Sr2CaMgPb2 (space group P2_1/c) (2 + 2 superlattice) was studied in r2SCAN, where its average distance between Ca and its 4 nearest neighbours equals 3.198 Å and its average distance between Mg and its 4 nearest neighbours equals 3.094 Å.
Within HSE06, CaMgPb2P4 (space group P222_1) (2 + 2 superlattice) is found to have an average distance between Ca and its 4 nearest neighbours of 2.781 Å.